Computed values

With r²SCAN+rVV10, we obtain for mercuric telluride(10-13) surface [P-3m1] (remark: perhaps lowered by a distortion) a γ_surf of 0.1 J/m^2.

With r2SCAN, we obtain for Y2CdS4(101) surface [I-4m2] a γ_surf of 0.7 J/m^2.

With r2SCAN, we obtain for chromium monotelluride(10-13) surface [P63/mmc] a γ_surf of 0.5 J/m^2.

Calculations on K2Na2VMo3O12(011) surface [Fmmm] with r2SCAN (remark: perhaps lowered by a distortion) yield a γ_surf of 0.7 J/m^2.

Calculations on Al2IrO6(110) surface [P42/mnm] with r2SCAN yield a γ_surf of 1.0 J/m^2.

With PBEsol, we obtain for MoCrRu4ZnAl(112) surface [P4/mmm] a γ_surf of 2.6 J/m^2.

With r²SCAN+rVV10, we obtain for Cu4AlTe5(101) surface [I-4] a γ_surf of 0.5 J/m^2.

Calculations on the (12-1) surface of CdSnSb2 [P21/c] with r²SCAN+rVV10 yield a γ_surf of 0.4 J/m^2.